* Y2NiAlO6 in P2_1/c: r2SCAN+U formation energy -3.08 eV/atom
* SrUCl6 in R-3: r2SCAN+U formation energy -2.35 eV/atom
* Sc4FeTe in C2/c: DFT (r2SCAN) formation energy -0.43 eV/atom
* La2Rh2Ir3B4 in Fmmm: DFT (r2SCAN) formation energy -0.78 eV/atom
* BaAl2Si2 in I4/mmm: DFT (r2SCAN) formation energy -0.24 eV/atom
* CaPd2Zn5 in Immm: DFT (r2SCAN) formation energy -0.38 eV/atom
* YPdGa4 in Cmcm: DFT (r2SCAN) formation energy -0.61 eV/atom
* CeSCl in Pbca: r2SCAN+rVV10 formation energy -2.55 eV/atom
* TlAgFe2Cl8 in R-3: r2SCAN+U+rVV10 formation energy -1.01 eV/atom
* K3CrNp3S8 in R-3m: r2SCAN+rVV10 formation energy -1.72 eV/atom
* Ca3GaN3 in P21/c: DFT (r2SCAN) formation energy -0.95 eV/atom
* VSe4At in C2/c: r2SCAN+rVV10 formation energy -0.41 eV/atom